crystal & case & method & remark & result \\
\hline
gas-phase reaction AlH2Br → AlH + HBr & - & PBE0-D3(BJ) & - & magnitude of the transition state's imaginary frequency 463 cm-1; Al-H distance in the transition state (breaking bond) 1.765 Å; Al-Br distance in the transition state (breaking bond) 2.819 Å; Br-H distance in the transition state (forming bond) 1.681 Å \\
gas-phase reaction Ta(NEtMe)5 → TaH(NEtMe)4 + MeN=CHMe & - & PBE0-D3(BJ) & - & magnitude of the transition state's imaginary frequency 176 cm-1; C-H distance in the transition state (breaking bond) 1.951 Å; Ta-N distance in the transition state (breaking bond) 2.570 Å; Ta-H distance in the transition state (forming bond) 1.821 Å \\
gas-phase reaction SiH2(NEt2)2 + HF → SiH2F(NEt2) + HNEt2 & - & PBE0-D3(BJ) & - & magnitude of the transition state's imaginary frequency 420 cm-1; F-H distance in the transition state (breaking bond) 1.273 Å; Si-N distance in the transition state (breaking bond) 1.861 Å; N-H distance in the transition state (forming bond) 1.158 Å; Si-F distance in the transition state (forming bond) 2.300 Å \\
gas-phase reaction HfMe4 + NH3 → HfMe3(NH2) + CH4 & - & PBE0-D3(BJ) & - & magnitude of the transition state's imaginary frequency 1333 cm-1; N-H distance in the transition state (breaking bond) 1.304 Å; Hf-C distance in the transition state (breaking bond) 2.477 Å; C-H distance in the transition state (forming bond) 1.424 Å; Hf-N distance in the transition state (forming bond) 2.210 Å \\
gas-phase reaction NbF5 + SiH4 → NbHF4 + SiH3F & - & PBE0-D3(BJ) & - & magnitude of the transition state's imaginary frequency 280 cm-1; Si-H distance in the transition state (breaking bond) 1.692 Å; Nb-F distance in the transition state (breaking bond) 2.098 Å; Nb-H distance in the transition state (forming bond) 1.885 Å; F-Si distance in the transition state (forming bond) 1.852 Å \\
the gas-phase reaction ZnH(OiPr) → ZnH(OH) + propene & - & PBE0-D3(BJ) & - & magnitude of the transition state's imaginary frequency 1818 cm-1; C-H distance in the transition state (breaking bond) 1.439 Å; O-C distance in the transition state (breaking bond) 1.815 Å; O-H distance in the transition state (forming bond) 1.206 Å \\
the gas-phase reaction AsH2(NHtBu) → AsH2(NH2) + Me2C=CH2 & - & PBE0-D3(BJ) & - & magnitude of the transition state's imaginary frequency 1181 cm-1; C-H distance in the transition state (breaking bond) 1.699 Å; N-C distance in the transition state (breaking bond) 1.615 Å; N-H distance in the transition state (forming bond) 1.140 Å \\
gas-phase reaction Sn(OtBu)2 → Sn(OH)(OtBu) + Me2C=CH2 & - & PBE0-D3(BJ) & - & magnitude of the transition state's imaginary frequency 1643 cm-1; C-H distance in the transition state (breaking bond) 1.303 Å; O-C distance in the transition state (breaking bond) 2.087 Å; O-H distance in the transition state (forming bond) 1.335 Å \\
gas-phase reaction Hf(N(CH3)2)4 → Hf(CH3NCH2)(N(CH3)2)2 + HN(CH3)2 & - & PBE0-D3(BJ) & - & magnitude of the transition state's imaginary frequency 1368 cm-1; C-H distance in the transition state (breaking bond) 1.515 Å; Hf-N distance in the transition state (breaking bond) 2.229 Å; N-H distance in the transition state (forming bond) 1.293 Å \\
the gas-phase reaction W((CH3)3CN)2(N(CH3)2)2 → W((CH3)3CN)2(CH3NCH2) + HN(CH3)2 & - & PBE0-D3(BJ) & - & magnitude of the transition state's imaginary frequency 1518 cm-1; C-H distance in the transition state (breaking bond) 1.493 Å; W-N distance in the transition state (breaking bond) 2.12 Å; N-H distance in the transition state (forming bond) 1.32 Å \\
gas-phase reaction As(OEt)3 → AsH(OEt)2 + MeCHO & - & PBE0-D3(BJ) & - & magnitude of the transition state's imaginary frequency 332 cm-1; C-H distance in the transition state (breaking bond) 1.295 Å; As-O distance in the transition state (breaking bond) 2.197 Å; As-H distance in the transition state (forming bond) 1.804 Å \\
gas-phase reaction Ni(Me-amd)2 → Ni(CH3NC(CH3)NCH2) + HMe-amd & HMe-amd: N,N'-dimethylacetamidine, Me-amd: N,N'-dimethylacetamidinate & PBE0-D3(BJ) & a bond opens before this saddle, over an unknown barrier & magnitude of the transition state's imaginary frequency 922 cm-1; C-H distance in the transition state (breaking bond) 1.375 Å; Ni-N distance in the transition state (breaking bond) 2.813 Å; N-H distance in the transition state (forming bond) 1.576 Å \\
gas-phase reaction Al(Me-amd)(CH3)2 → AlH(CH3)2 + CH3NC(CH3)NCH2 & Me-amd: N,N'-dimethylacetamidinate & ωB97M-V & a bond opens before this saddle, over an unknown barrier & magnitude of the transition state's imaginary frequency 360 cm-1; C-H distance in the transition state (breaking bond) 1.916 Å; Al-N distance in the transition state (breaking bond) 1.993 Å; Al-H distance in the transition state (forming bond) 1.655 Å \\
gas-phase reaction TeH(NCO) → Te + HNCO & - & PBE0-D3(BJ) & - & magnitude of the transition state's imaginary frequency 1382 cm-1; Te-H distance in the transition state (breaking bond) 1.797 Å; Te-N distance in the transition state (breaking bond) 2.190 Å; N-H distance in the transition state (forming bond) 1.367 Å \\
gas-phase reaction BH2(NEt2) → BH3 + EtN=CHMe & - & PBE0-D3(BJ) & - & magnitude of the transition state's imaginary frequency 240 cm-1; C-H distance in the transition state (breaking bond) 2.033 Å; B-N distance in the transition state (breaking bond) 1.684 Å; B-H distance in the transition state (forming bond) 1.241 Å \\
gas-phase reaction V(OiPr)4 + H2O → V(OH)(OiPr)3 + iPrOH & - & PBE0-D3(BJ) & - & magnitude of the transition state's imaginary frequency 836 cm-1; O-H distance in the transition state (breaking bond) 1.273 Å; V-O distance in the transition state (breaking bond) 2.014 Å; O-H distance in the transition state (forming bond) 1.141 Å; V-O distance in the transition state (forming bond) 2.037 Å \\
gas-phase reaction Rh(iPr-amd)(C2H4)2 + H2 → RhH(C2H4)2 + HiPr-amd & iPr-amd: N,N'-diisopropylacetamidinato & PBE0-D3(BJ) & - & magnitude of the transition state's imaginary frequency 513 cm-1; H-H distance in the transition state (breaking bond) 0.886 Å; Rh-N distance in the transition state (breaking bond) 2.614 Å; N-H distance in the transition state (forming bond) 1.585 Å; Rh-H distance in the transition state (forming bond) 1.797 Å \\
the gas-phase reaction Sr(NEt2)2 → SrH(NEt2) + EtN=CHMe & - & PBE0-D3(BJ) & - & magnitude of the transition state's imaginary frequency 175 cm-1; C-H distance in the transition state (breaking bond) 2.401 Å; Sr-N distance in the transition state (breaking bond) 2.552 Å; Sr-H distance in the transition state (forming bond) 2.244 Å \\
gas-phase reaction AlH(CH3)F → Al(CH3) + HF & - & PBE0-D3(BJ) & - & magnitude of the transition state's imaginary frequency 1244 cm-1; Al-F distance in the transition state (breaking bond) 1.941 Å; Al-H distance in the transition state (breaking bond) 1.74 Å; F-H distance in the transition state (forming bond) 1.184 Å \\
gas-phase reaction SnCl2 + HF → SnFCl + HCl & - & PBE0-D3(BJ) & - & magnitude of the transition state's imaginary frequency 193 cm-1; F-H distance in the transition state (breaking bond) 1.426 Å; Sn-Cl distance in the transition state (breaking bond) 2.814 Å; Cl-H distance in the transition state (forming bond) 1.382 Å; Sn-F distance in the transition state (forming bond) 2.059 Å \\
gas-phase reaction WO2Cl2 + HF → WO2FCl + HCl & - & PBE0-D3(BJ) & - & magnitude of the transition state's imaginary frequency 496 cm-1; F-H distance in the transition state (breaking bond) 1.243 Å; W-Cl distance in the transition state (breaking bond) 2.611 Å; Cl-H distance in the transition state (forming bond) 1.462 Å; W-F distance in the transition state (forming bond) 2.032 Å \\
the gas-phase reaction BCl2(NEtMe) → BHCl2 + MeN=CHMe & - & PBE0-D3(BJ) & - & magnitude of the transition state's imaginary frequency 448 cm-1; C-H distance in the transition state (breaking bond) 1.769 Å; B-N distance in the transition state (breaking bond) 1.587 Å; B-H distance in the transition state (forming bond) 1.270 Å \\
gas-phase reaction NbH5 + H2O → NbH4(OH) + H2 & - & ωB97M-V & - & magnitude of the transition state's imaginary frequency 1169 cm-1; O-H distance in the transition state (breaking bond) 1.164 Å; Nb-H distance in the transition state (breaking bond) 1.843 Å; H-H distance in the transition state (forming bond) 1.132 Å; Nb-O distance in the transition state (forming bond) 2.121 Å \\
gas-phase reaction SiH(NMe2)3 → SiH2(NMe2)2 + MeN=CH2 & - & PBE0-D3(BJ) & - & magnitude of the transition state's imaginary frequency 603 cm-1; C-H distance in the transition state (breaking bond) 1.868 Å; Si-N distance in the transition state (breaking bond) 1.967 Å; Si-H distance in the transition state (forming bond) 1.654 Å \\
the gas-phase reaction WHF3 → WF2 + HF & - & PBE0-D3(BJ) & - & magnitude of the transition state's imaginary frequency 984 cm-1; W-H distance in the transition state (breaking bond) 1.875 Å; W-F distance in the transition state (breaking bond) 2.158 Å; F-H distance in the transition state (forming bond) 1.119 Å \\
gas-phase reaction SnMe3(nPr) → SnHMe3 + propene & - & PBE0-D3(BJ) & - & magnitude of the transition state's imaginary frequency 839 cm-1; C-H distance in the transition state (breaking bond) 1.777 Å; Sn-C distance in the transition state (breaking bond) 2.480 Å; Sn-H distance in the transition state (forming bond) 1.946 Å \\
gas-phase reaction Co(MeCp)2 + H2O → Co(MeCp)(OH) + MeCpH & - & PBE0-D3(BJ) & a ground state's spin is unsure & magnitude of the transition state's imaginary frequency 1101 cm-1; O-H distance in the transition state (breaking bond) 1.329 Å; Co-C distance in the transition state (breaking bond) 3.028 Å; C-H distance in the transition state (forming bond) 1.302 Å; Co-O distance in the transition state (forming bond) 1.883 Å \\
gas-phase reaction Sc(OMe)3 + H2O → Sc(OH)(OMe)2 + MeOH & - & PBE0-D3(BJ) & - & magnitude of the transition state's imaginary frequency 880 cm-1; O-H distance in the transition state (breaking bond) 1.205 Å; Sc-O distance in the transition state (breaking bond) 2.082 Å; O-H distance in the transition state (forming bond) 1.223 Å; Sc-O distance in the transition state (forming bond) 2.115 Å \\
gas-phase reaction cyclo[CH(SiCl3)CHCHCHCH] → cyclo[C(SiCl2)CHCHCHCH] + HCl & - & PBE0-D3(BJ) & - & magnitude of the transition state's imaginary frequency 466 cm-1; C-H distance in the transition state (breaking bond) 1.855 Å; Si-Cl distance in the transition state (breaking bond) 2.578 Å; Cl-H distance in the transition state (forming bond) 1.386 Å \\
gas-phase reaction ZnCl(NHtBu) → ZnCl(NH2) + Me2C=CH2 & - & PBE0-D3(BJ) & - & magnitude of the transition state's imaginary frequency 1124 cm-1; C-H distance in the transition state (breaking bond) 1.705 Å; N-C distance in the transition state (breaking bond) 1.601 Å; N-H distance in the transition state (forming bond) 1.136 Å \\
gas-phase reaction V(OiPr)4 → VH(OiPr)3 + Me2CO & - & PBE0-D3(BJ) & - & magnitude of the transition state's imaginary frequency 90 cm-1; C-H distance in the transition state (breaking bond) 2.215 Å; V-O distance in the transition state (breaking bond) 2.271 Å; V-H distance in the transition state (forming bond) 1.678 Å \\
gas-phase reaction Nb(NtBu)(NEt2)3 + HF → Nb(NtBu)F(NEt2)2 + HNEt2 & - & PBE0-D3(BJ) & - & magnitude of the transition state's imaginary frequency 263 cm-1; F-H distance in the transition state (breaking bond) 1.106 Å; Nb-N distance in the transition state (breaking bond) 2.145 Å; N-H distance in the transition state (forming bond) 1.315 Å; Nb-F distance in the transition state (forming bond) 2.732 Å \\